DFT (LDA) run on trigonal CsNa₂Cl₃ in P-3m1 finished: elastic constant C13 = 22.33 GPa, elastic constant C33 = 45.35 GPa, elastic constant C44 = 21.44 GPa, ν (Hill average) = 0.289, longitudinal sound speed in the polycrystalline material = 3.761 km s⁻¹, transverse elastic wave velocity in the polycrystal = 2.050 km s⁻¹
vdW-DF-cx run on tetragonal TiNbSb in I4mm finished: elastic constant C13 = 91.87 GPa, elastic constant C33 = 293.1 GPa, elastic constant C44 = 79.10 GPa, ν (Hill average) = 0.269, longitudinal sound speed in the polycrystalline material = 5.697 km s⁻¹, transverse elastic wave velocity in the polycrystal = 3.201 km s⁻¹
DFT-PBEsol run on tetragonal K₂AlH₅ in P4/mmm finished: elastic constant C13 = 11.23 GPa, elastic constant C33 = 68.00 GPa, elastic constant C44 = 17.05 GPa, ν (Hill average) = 0.205, longitudinal sound speed in the polycrystalline material = 5.306 km s⁻¹, transverse elastic wave velocity in the polycrystal = 3.231 km s⁻¹
DFT-PBEsol run on rhombohedral NaGeP in R3m finished: elastic constant C13 = 15.81 GPa, elastic constant C33 = 66.10 GPa, elastic constant C44 = 15.89 GPa, ν (Hill average) = 0.234, longitudinal sound speed in the polycrystalline material = 4.927 km s⁻¹, transverse elastic wave velocity in the polycrystal = 2.903 km s⁻¹
DFT (LDA) run on rhombohedral CaTiCl₆ in R-3 finished: elastic constant C13 = 22.25 GPa, elastic constant C33 = 50.13 GPa, elastic constant C44 = 22.18 GPa, ν (Hill average) = 0.283, longitudinal sound speed in the polycrystalline material = 4.282 km s⁻¹, transverse elastic wave velocity in the polycrystal = 2.356 km s⁻¹
rVV10 run on tetragonal MgMnSi in P4/nmm finished: elastic constant C13 = 53.87 GPa, elastic constant C33 = 172.7 GPa, elastic constant C44 = 46.66 GPa, highest spin moment of any atom = 1.825 μ_B, magnetocrystalline anisotropy K per atom (K > 0 for an easy axis) = 0.078 meV atom⁻¹, magnetocrystalline anisotropy constant K (K > 0 for an easy axis) = 0.800 MJ/m³
DFT-r2SCAN run on trigonal MgCd₂HgSe₄ in P3m1 finished: elastic constant C13 = 35.96 GPa, elastic constant C33 = 81.91 GPa, elastic constant C44 = 12.89 GPa, ν (Hill average) = 0.365, longitudinal sound speed in the polycrystalline material = 3.560 km s⁻¹, transverse elastic wave velocity in the polycrystal = 1.641 km s⁻¹
rVV10 run on 3R-NbS2 in R3m finished: elastic constant C13 = 11.80 GPa, elastic constant C33 = 52.49 GPa, elastic constant C44 = 8.58 GPa, ν (Hill average) = 0.292